Calculated properties

monoclinic Fe₅Pt₄Pd (#10), (110) facet, 6.9 Å thick layer
functional: HSE06 hybrid DFT
WF: 4.53 eV

SnGeSe3 (P-31m), sheet, 2 layers
functional: r2SCAN+rVV10
cleaving energy: 0.32 J m⁻²

trigonal PtNi₃Cu₂Al₄ (#156), (112̄0) facet, 4.0 Å thick layer
functional: r2SCAN meta-GGA
mean nearest-neighbour (NN) spacing: 2.382 Å
slab thickness between the outermost nuclei: 2.283 Å
minimum interatomic distance: 2.335 Å

triclinic KNa₂YBrCl₅ (#1)
functional: r2SCAN meta-GGA
ΔH_f: -2.31 eV atom⁻¹

orthorhombic Fe₂PdAl₂B₂ (#65), neutral B-site vacancy, 35-atom supercell, elemental reference states
functional: HSE06 hybrid DFT
remark: doubtful: it includes the strain energy of another functional's geometry
defect formation enthalpy ΔH_f: 0.93 eV

rhombohedral LaOH (#166)
functional: r2SCAN+D4+SOC
average volume per atom: 15.6 Å³ per atom

CdZnO2 (Cmc21)
functional: HSE12
calculated band gap: 1.78 eV

orthorhombic Ba₂Pt₃CuGe₄ (#21), Al on the Pt site (4-fold site), 1 out of 9
functional: MACE-MPA-0 (machine-learned potential)
substitution energy: 0.51 eV